First-principles data

| Formula | Symmetry | Method | Permittivity at 633 nm (ε1) | Permittivity at 633 nm (ε2) |
|---|---|---|---|---|
| tetragonal CrFe2Ir | I-4m2 | r2SCAN | 5.1 | 36 |